Simulation summary

LaNiC2, (010) film, about 9 Å thick (on the ordered crystal's own axes), with Si for the outermost C | DFT-PBE | average nearest-neighbor distance 1.978 Å | distance between the outermost atomic planes 9.283 Å | minimum distance d_min from a substitution site to any atom in the rest of the slab 1.856 Å
CdAs2O6 (P-31m, #162), (11-20) surface plane, slab thickness = 9.8 Å | DFT-PBEsol | average nearest-neighbor distance 1.847 Å | film thickness (nucleus to nucleus) 9.319 Å | closest atom–atom distance 1.688 Å